Within r²SCAN, Cu3AsTe4 (Pmn2_1) (+0.75% biaxial strain in the (001) plane) is found to have a distance from Te to its farthest first-shell neighbor of 2.705 Å and a lattice strain Δd/d0 of the (001) planes of -0.476 %.